First-principles data

KCu3Ni3Sc(P2O7)4 (P2) by r2SCAN+U => formation energy -2.22 eV per atom
NaLi3TiO4 (I41/a) by r2SCAN+rVV10 => formation energy -2.54 eV per atom
Ru3In2Sb5 (I4/mmm) by r2SCAN+rVV10 => formation energy -0.20 eV per atom
Sc2Nb2C3 (R-3m) by r2SCAN => formation energy -0.71 eV per atom
Li2ScInO4 (I-4m2) by r2SCAN => formation energy -2.58 eV per atom
Nd2Fe9Al8 (R-3m) by r2SCAN => formation energy -0.27 eV per atom
CuTaO3 (R-3c) by r2SCAN+U+rVV10 => formation energy -2.35 eV per atom
Na2YF5 (Cmcm) by r2SCAN => formation energy -3.65 eV per atom
NaIr3GaAl2 (P4/nmm) by r2SCAN+rVV10 => formation energy -0.65 eV per atom
AgBi5Ta4O18 (Cm) by HSE06 => formation energy -2.02 eV per atom
CaBiCoSc2I4 (R3m) by r2SCAN+rVV10 => formation energy -1.20 eV per atom
NbNCl2 (C2/m) by r2SCAN+rVV10 => formation energy -1.41 eV per atom
WMoTeSe3 (Cm) by HSE06 => formation energy -0.56 eV per atom
YV31C31H (C2/m) by r2SCAN => formation energy -0.51 eV per atom
Ti9Hg2C6F4 (P-31m) by PBEsol => formation energy -1.42 eV per atom
CaInI3 (Pnma) by HSE06 => formation energy -1.27 eV per atom
CaCu2O4 (P42/mmc) by r2SCAN => formation energy -1.36 eV per atom
Ti2Al5Si (P-4m2) by r2SCAN => formation energy -0.44 eV per atom
MoTc2Si (Fm-3m) by r2SCAN => formation energy -0.31 eV per atom
TiTa4C5 (R-3m) by r2SCAN => formation energy -0.77 eV per atom
InP2O2N3 (P21/c) by r2SCAN => formation energy -1.14 eV per atom
LuWO5 (C2/c) by r2SCAN+U => formation energy -2.50 eV per atom
Ti8C7N (Fm-3m) by r2SCAN => formation energy -1.12 eV per atom
LiBaBO3 (P213) by r2SCAN => formation energy -2.77 eV per atom
Li5Hf13N16 (Pm) by r2SCAN => formation energy -1.72 eV per atom
ScTa3C3 (Cmcm) by PBEsol => formation energy -0.71 eV per atom
TlGa3(BO3)4 (P21/c) by r2SCAN+rVV10 => formation energy -2.21 eV per atom
Cs2CuV2O8 (P21) by r2SCAN+U => formation energy -1.88 eV per atom
LaCuTe2 (Pnma) by r2SCAN+rVV10 => formation energy -1.17 eV per atom
In2GaN3 (Cmc21) by r2SCANh => formation energy -0.28 eV per atom
Ta3S2 (Aem2) by r2SCAN+rVV10 => formation energy -0.89 eV per atom
orthorhombic Ag2SO4 (Fddd) by r2SCAN+rVV10 => formation energy -1.01 eV per atom; vs measured: formation enthalpy -715 kJ/mol (orthorhombic, 298 K)